{"formula": "Cs2NaTaSe4", "sg": "Fddd", "xc": "r2SCAN+rVV10", "field gradient Vzz (Se) [×10²¹ V/m²]": 0.89, "field gradient's asymmetry (Se)": 0.64}
{"formula": "RbPdIO6", "sg": "P312", "xc": "DFT (r2SCAN)", "field gradient Vzz (Rb) [×10²¹ V/m²]": -7.83, "field gradient's asymmetry (Rb)": 0.00, "quadrupole coupling size (Rb) [MHz]": 25.3, "highest NQR line (Rb) [MHz]": 12.6, "field gradient Vzz (I) [×10²¹ V/m²]": 5.66, "field gradient's asymmetry (I)": 0.00}
{"formula": "AlIn2Ag4", "sg": "Cm", "xc": "DFT (r2SCAN)", "field gradient Vzz (Al) [×10²¹ V/m²]": -1.85, "field gradient's asymmetry (Al)": 0.06, "quadrupole coupling size (Al) [MHz]": 6.56, "highest NQR line (Al) [MHz]": 1.97}
{"formula": "BaSrAgIn", "sg": "Amm2", "xc": "DFT (r2SCAN)", "field gradient Vzz (Ba) [×10²¹ V/m²]": 3.88, "field gradient's asymmetry (Ba)": 0.61, "quadrupole coupling size (Ba) [MHz]": 22.1, "highest NQR line (Ba) [MHz]": 11.7, "field gradient Vzz (Sr) [×10²¹ V/m²]": 5.20, "field gradient's asymmetry (Sr)": 0.21}